Simulation summary

* Si40O70 model of amorphous SiOₓ with x = 1.75, one HF molecule: transition-state theory on rev-vdW-DF2 on r²SCAN+rVV10 geometries (remark: not checked against measurements; the glass is a bond-switching model; may hold only below about 10^3 Pa; uncertain by an order of magnitude or more; a real film may be far more permeable; in some cells one of the path's saddles is unconfirmed, so the barrier may be too low) log10 of the permeability coefficient in mol/(m·s·Pa) at infinite dilution and 25 °C, median over 5 simulation cells -20.5